r2SCAN+rVV10 predicts that SSe (P4/nmm, tetragonal) has a polarised reflectance contrast ΔR at 633 nm of 62 points.
r2SCAN+rVV10 gives Na$_3$S$_3$SeTa (R3c, rhombohedral) a G of 12 GPa and an elastic modulus of 31 GPa.
Boltzmann equation in r2SCAN gives B$_4$WY (Pbam, orthorhombic) (temperature: 300) a r2SCAN direction-averaged lattice thermal conductivity κ$_L$ at 300 K of 42.1 W/m·K, a lattice thermal conductivity along the least conductive direction at 300 K (BTE, r2SCAN) of 33.59 W/m·K, a κ$_L$ anisotropy (max/min) at 300 K from the r²SCAN phonon BTE of 1.65, a ⟨Γ/ω⟩ (phonon BTE, r2SCAN, 300 K) of 0.37 % and a proportion of κ$_L$ due to wave-like phonon tunnelling at 300 K (Boltzmann equation, r2SCAN) of 0.58 %.
r2SCAN predicts that the (1 1 0) surface plane of AgAl$_3$ (Pm$\bar{3}$m, cubic) has an E$_{vac}$ − E$_F$ of 4.18 eV.
r2SCAN gives Na$_3$O$_4$P (I$\bar{4}$2m, tetragonal) a static dielectric constant ε$_0$ of 4.8.
r2SCAN+D4 gives Zr4P3Te2 (P-3m1) an E$_f$ of -1.39 eV atom⁻¹.
r2SCAN predicts that CrSi2-type Al$_2$W has a cell volume per atom of 15.2 Å³/atom.
r2SCAN predicts that As$_2$CaCu$_4$ (R$\bar{3}$m, rhombohedral) has a cell volume per atom of 15.8 Å³/atom.